When YCu₄Al₂ (I4/mmm) is calculated with HSE03, the calculated bandgap is 0.0 eV. When HfPtSe₂Te₂ (C2/m) is calculated with optB88-vdW, the volume per atom is 27 A^3/atom. We ran DFT-HSE06 on HgSnSe (Cmme) (at a pressure of 1.5 GPa) and found that its calculated bandgap is 0.0 eV. When KGeSb (P6₃mc) is calculated with PET-OMAD-S (machine-learned potential) (remark: without LO-TO splitting), the highest Γ-point phonon frequency is 212 cm⁻¹. We ran DFT-r2SCAN on Ga₅AlPAs₅ (P3m1) and found that its electron effective mass m* is 0.14 mₑ. We ran DFT-r2SCAN on Sc2GaP (R-3m) and found that its mass density is 3.932 g cm⁻³, its mean NN distance is 2.668 Å, its a is 3.630 Å, its c-axis lattice parameter is 21.16 Å and its average of the 6 shortest interatomic distances from the Sc site is 2.745 Å. When TaSnSe₂ (P-6m2) is calculated with rev-vdW-DF2, the volume per atom is 24 A^3/atom. When Rb₂Na₃LiH₆ (C2) is calculated with DFT-PBEsol, the volume per atom is 17 A^3/atom. We ran DFT-PBEsol on Cd₃ZnTe₄ (P3m1) and found that its ΘD (elastic) is 169.0 K. We ran DFT-PBEsol on HgTe (P42/mnm) and found that its calculated bandgap is 0.0 eV. Measurements on HgTe (phase not stated) find a band gap of 0.0 eV (zero-gap material). When NbRu₅ (P-62m) is calculated with DFT-PBEsol, the volume per atom is 14 A^3/atom. We ran DFT-HSE06 on MgZnS2 (R-3m) and found that its calculated min. direct gap is 3.322 eV.